r2SCAN+SOC predicts that a boron-for-carbon substitution (site 3 of 3) in Ta6C3N in No. 146 (on 1 of 12 sublattice sites) has a substitution energy of 0.42 eV.

TM predicts that a manganese-for-tantalum substitution (site 2 of 3) in intermetallic Ta5Rh in No. 123 (on 1 of 20 sublattice sites) (remark: doubtful: it includes the strain energy of another functional's geometry) has a substitution energy of 0.64 eV.

MACE-MPA-0 (machine-learned potential) gives a molybdenum-for-aluminum substitution in AlN (aluminum nitride) in No. 216 (on 1 of 16 sublattice sites) a substitution energy of 4.53 eV.

vdW-DF2 gives a gallium-for-silicon substitution in SrPdAuSi2 (strontium palladium gold silicide) in No. 119 (on 1 of 10 sublattice sites) a substitution energy of -0.39 eV.

mBEEF predicts that a lithium-for-tungsten substitution in intermetallic WAl5 in No. 182 (on 1 of 8 sublattice sites) (remark: doubtful: it includes the strain energy of another functional's geometry) has a substitution energy of 1.50 eV.

r²SCAN predicts that a palladium-for-nickel substitution in CaYNi4Si4 (calcium yttrium nickel silicide) in No. 65 (on 1 of 12 sublattice sites) has a substitution energy of -0.19 eV.

vdW-DF2 gives a silver-for-copper substitution in SrCu2O3 (strontium copper oxide) in No. 65 (on 1 of 12 sublattice sites) (remark: doubtful: it includes the strain energy of another functional's geometry) a substitution energy of 1.26 eV.

vdW-DF-cx gives a gallium-for-platinum substitution in Rb3PtH5 (rubidium platinum hydride) in No. 127 (on 1 of 4 sublattice sites) (remark: doubtful: it includes the strain energy of another functional's geometry) a substitution energy of 2.33 eV.

HSE06 gives Te substituting for Se (site 2 of 2) in Hg4SSe3 in Pmn21 (1 in 12) (remark: doubtful: it includes the strain energy of another functional's geometry) a substitution energy of 0.17 eV.

HSE06 predicts that a chlorine-for-sulfur substitution (site 3 of 3) in Mg2Pb2S3Se in No. 6 (on 1 of 12 sublattice sites) (remark: doubtful: it includes the strain energy of another functional's geometry) has a substitution energy of 0.50 eV.

PBEsol predicts that In substituting for Cd (site 4 of 7) in Cd7S6Se in P1 (1 in 14) has a substitution energy of 0.76 eV.

PBEsol gives a bromine-for-oxygen substitution (site 1 of 2) in Cu4O3 (copper oxide) in No. 141 (on 1 of 12 sublattice sites) (remark: doubtful: it relaxed to a cell whose proportions differ from the given one's by over 8%) a substitution energy of 2.06 eV.

PBEsol gives a manganese-for-zinc substitution in Zn2SiO4 phase II (on 1 of 12 sublattice sites) a substitution energy of 0.49 eV.

LDA predicts that a cobalt-for-nickel substitution in NiSi2 (nickel silicide) in No. 139 (biaxial ε_∥ = -0.75% on (001), doping level 1/8) has a substitution energy of -0.73 eV.

HSE06 gives a tantalum-for-yttrium substitution in AlB2-type YB2 in No. 191 (on 1 of 8 sublattice sites) (remark: doubtful: it includes the strain energy of another functional's geometry) a substitution energy of -0.84 eV.

r2SCAN+D3(BJ)-ATM gives a barium-for-potassium substitution in K3Ir2O6 (potassium iridium oxide) in No. 148 (on 1 of 12 sublattice sites) (remark: doubtful: it includes the strain energy of another functional's geometry) a substitution energy of -2.86 eV.

PBEsol predicts that a nitrogen-for-oxygen substitution (4-fold site) in ScHf2NbO8 (scandium hafnium niobium oxide) in No. 5 (on 1 of 16 sublattice sites) has a substitution energy of 5.16 eV.

PBEsol gives a titanium-for-niobium substitution in intermetallic NbPd3Zn2 in No. 123 (on 1 of 4 sublattice sites) a substitution energy of -0.40 eV.

PBEsol predicts that a zinc-for-cobalt substitution (site 1 of 2) in Fe5Co3B8 (iron cobalt boride) in No. 8 (on 1 of 6 sublattice sites) has a substitution energy of 1.58 eV.

r²SCAN gives an arsenic-for-selenium substitution in RbAg3Se2 (rubidium silver selenide) in No. 164 (on 1 of 12 sublattice sites) a substitution energy of 2.10 eV.

PBEsol predicts that As substituting for N in GaAlNSb in Cc (1 in 8) has a substitution energy of 0.81 eV.

LDA predicts that a zinc-for-germanium substitution in VMo4GeSi2 in No. 15 (on 1 of 4 sublattice sites) (remark: doubtful: it includes the strain energy of another functional's geometry) has a substitution energy of -0.14 eV.

AM05 gives a germanium-for-arsenic substitution (site 2 of 2) in ordered NbAs0.25P0.75 in No. 6 (on 1 of 4 sublattice sites) (remark: doubtful: it includes the strain energy of another functional's geometry) a substitution energy of 1.00 eV.

LDA gives a bismuth-for-germanium substitution in Ag2In2GeSe6 in No. 9 (on 1 of 4 sublattice sites) (remark: doubtful: it includes the strain energy of another functional's geometry) a substitution energy of 1.82 eV.